Simulation summary

According to r²SCAN, In_Ni in NiAl (space group Pm3̄m) (chemical potentials bounded by the elemental phases or spontaneous vacancy formation, competing compounds not considered) (remark: not checked against measurements) has a solution energy of In under Ni-rich conditions, relative to bulk In of 3.23 eV and a solution energy of In under Al-rich conditions, relative to bulk In of 2.18 eV.
According to r2SCAN on r2SCAN+rVV10 geometries, one triplet O2 molecule in methylated silica glass (SiCOH) with equal numbers of methyl groups and Si atoms (simulation cell Si₂₂C₂₂O₃₃H₆₆) (at the minimum-energy site of one simulation cell, centre 1.1 Å from the closest atom of the guest-free glass, closest contact O···H = 2.60 Å) (remark: not checked against measurements; the glass is a bond-switching model; the search can miss sites where the gas takes an electron or reacts) has an energy of solution from the gas phase (negative if energetically favourable) of -0.04 eV.
At the r²SCAN level, an added Na atom in a-TeO₂ (charge +1, Fermi level at the gap centre, ⟨lowest-energy site⟩ averaged over the simulation cells) (remark: not checked against measurements; a learned potential made the glass) shows an E_sol (ref. bulk Na) of -2.36 eV and an insertion energy relative to an isolated Na atom of -3.44 eV.
According to PBE0-D3(BJ) on r2SCAN+rVV10 geometries, one H2 molecule in AlN (amorphous) (at the minimum-energy site of one simulation cell, centre 2.04 Å from the closest atom of the guest-free glass, closest contact H···N = 2.19 Å) (remark: not checked against measurements; a learned potential made the glass; bonds of the glass change; for the intact gas, which may also react with the glass) has an energy of solution from the gas phase (negative if energetically favourable) of 0.14 eV.
At the RPBE on r2SCAN geometries level, an added Rh atom in a-TiSi (initially placed in the largest voids and relaxed, averaged over sites) (remark: not checked against measurements; a learned potential made the glass) shows an E_sol (ref. bulk Rh) of -1.34 eV.
At the r2SCAN+rVV10 on r2SCAN geometries level, an added Cu atom in a-As₂Se₃ (charge -1, Fermi level at the gap centre, ⟨lowest-energy site⟩ averaged over the simulation cells) (remark: not checked against measurements; a learned potential made the glass; the guest binds to a flaw of the glass in some cells) shows an E_sol (ref. bulk Cu) of -0.23 eV and an insertion energy relative to an isolated Cu atom of -4.36 eV.
At the r²SCAN level, F at a vacancy trap on the Ni sublattice of Ni₃Al (space group Pm3̄m) (F adjacent to 1 Al and 2 Ni, including the cost of creating the vacancy, HF as F source with H₂ as by-product, elemental reservoir for the removed Ni) (remark: not checked against measurements; run without spin, though r2SCAN would give the crystal moments) shows an E_sol (no ZPE) of 2.84 eV and a ZPE-corrected solution energy of 2.77 eV.
At the rev-vdW-DF2 on r2SCAN+rVV10 geometries level, one H2 molecule in hydrogenated amorphous silicon carbonitride (SiCN:H) with 39% H (modelled as Si36N22C28H54) (at one cell's lowest site, centred 2.59 Å from the nearest atom of the undisturbed glass, closest contact H to H 2.61 Å) (remark: not checked against measurements; the glass is a bond-switching model) shows an energy of solution from the gas phase (negative if energetically favourable) of -0.15 eV.